Computed values

Task: estimate the r2SCAN+rVV10 result for (cyclopentadienyl)indium adsorbed on a full inhibitor layer of butanethiol (bound by BuSH → C4H9S* + ½ H2; 5.9 per nm²) on clean molybdenum (110) surface (1.54 nm² supercell).
Answer: shortest distance from the molecule's H to an inhibitor's H 2.43 Å, height of the precursor's In above the undisturbed layer's top heavy atom 5.1 Å and net Bader charge of the adsorbed molecule 0.01 e

Task: estimate the r2SCAN+rVV10 result for bis(ethylcyclopentadienyl)ruthenium adsorbed on a full inhibitor layer of 3-hexyne (bound by hexyne + H* → C6H11*; 3.1 per nm²), less one molecule per cell, on O-covered TiN(111) (1 ML O in the sites the next N layer would occupy), 1/3 of the O carrying H (1.62 nm² supercell).
Answer: shortest distance from the molecule's H to an inhibitor's H 2.21 Å, height of the precursor's Ru above the undisturbed layer's top heavy atom 2.9 Å and net Bader charge of the adsorbed molecule 0.01 e

Task: estimate the r2SCAN+rVV10 result for bis(ethylcyclopentadienyl)ruthenium adsorbed on a full inhibitor layer of butanethiol (bound by BuSH → C4H9S* + ½ H2; 5.7 per nm²), less one molecule per cell, on O-precovered Ru(0001) (θ = 0.25 ML, hcp hollows, 2×2 structure) (1.76 nm² supercell) (remark: the reference layer relaxed to a lower form).
Answer: shortest distance from the molecule's H to an inhibitor's H 2.19 Å, height of the precursor's Ru above the undisturbed layer's top heavy atom 2.6 Å and net Bader charge of the adsorbed molecule 0.00 e

Q: What does r2SCAN+rVV10 give for tricarbonyl(trimethylenemethane)ruthenium adsorbed on a full inhibitor layer of (dimethylamino)trimethylsilane (bound by SiMe3(NMe2) → SiC5H14N* + H*; 2.7 per nm²) on bare CoSi2(111), ending in a Si-Co-Si trilayer (1.10 nm² cell)?
A: The shortest distance from the molecule's H to an inhibitor's H is 2.24 Å, the height of the precursor's Ru above the undisturbed layer's top heavy atom is 2.3 Å and the net Bader charge of the adsorbed molecule is -0.01 e.